Simulation summary

SrZrO₃ [Amm2, #38]
functional: r2SCAN meta-GGA
remark: doubtful: it includes the strain energy of another functional's geometry
energy of formation: -3.55 eV per atom
expt.: SrZrO3 (Pnma): formation enthalpy = -422.6 kcal/mol (298 K)

TaCu [R-3m, #166]
functional: rSCAN
remark: doubtful: it includes the strain energy of another functional's geometry
energy of formation: 0.30 eV per atom

MoAsBr [P-6m2, #187]
functional: DFT (PBEsol)
remark: doubtful: it includes the strain energy of another functional's geometry
energy of formation: -0.06 eV per atom

LiDy4MnCd2 [R-3m]
functional: SevenNet-l3i5 (machine-learned potential)
energy of formation: -0.08 eV per atom

BiMnO₃ [P4mm, #99]
functional: rev-vdW-DF2
energy of formation: -1.53 eV per atom

TaMoS₂Se₂ [P3m1, #156]
functional: vdW-DF2
remark: doubtful: it includes the strain energy of another functional's geometry
energy of formation: -0.74 eV per atom

Sr₃AsSb [Pm-3m, #221]
functional: vdW-DF-C09
energy of formation: -0.99 eV per atom

In₂PSb [P3m1, #156]
functional: RPBE
energy of formation: -0.15 eV per atom

Ba₂InTaO₆ [P4/mmm, #123]
functional: MACE-MPA-0 (machine-learned potential)
energy of formation: -2.76 eV per atom

Sn3N4 [I-43d]
functional: SevenNet-l3i5 (machine-learned potential)
energy of formation: 0.29 eV per atom

NbSiC₂ [P6₃mc, #186]
functional: PW91
remark: doubtful: it includes the strain energy of another functional's geometry
energy of formation: 0.08 eV per atom

Pb₂HgI₆ [P3m1, #156]
functional: DFT-LDA
remark: doubtful: it includes the strain energy of another functional's geometry
energy of formation: -0.83 eV per atom

HfZrO4 [I41/a]
functional: DFT (PBE)
energy of formation: -3.42 eV per atom

CaZrPt4 [F-43m]
functional: PET-OMat-S (machine-learned potential)
energy of formation: -0.83 eV per atom

BiAlO₃ [R-3c, #167]
functional: MACE-MPA-0 (machine-learned potential)
energy of formation: -2.20 eV per atom

Ti₃V₃C₄Si₂ [P3m1, #156]
functional: SevenNet-l3i5 (machine-learned potential)
energy of formation: -0.75 eV per atom

Ga₂Cd₃SnO₈ [Cm, #8]
functional: r2SCAN meta-GGA
energy of formation: -1.52 eV per atom

GeSiP₂O [Cc, #9]
functional: r2SCAN meta-GGA
remark: doubtful: it includes the strain energy of another functional's geometry
energy of formation: -0.64 eV per atom

Ti₂Nb₂Co₅Ni [P4/mmm, #123]
functional: DFT-LDA
remark: doubtful: it includes the strain energy of another functional's geometry
energy of formation: -0.17 eV per atom

YSc₂InN₄ [I-4m2, #119]
functional: DFT (PBEsol)
energy of formation: -1.42 eV per atom

t-ZrO₂
functional: SevenNet-l3i5 (machine-learned potential)
energy of formation: -3.31 eV per atom
expt.: ZrO2 (monoclinic, P21/c): formation enthalpy = -258.5 kcal/mol (298 K)

Cd₃Ga₂O₆ [R3m, #160]
functional: DFT (PBEsol)
energy of formation: -1.34 eV per atom

In₂Au₂O₃S₃ [C2, #5]
functional: DFT (PBE)
energy of formation: -0.48 eV per atom

TaTi₃Si₃Ge [Pmm2, #25]
functional: AM05
remark: doubtful: it includes the strain energy of another functional's geometry
energy of formation: -0.54 eV per atom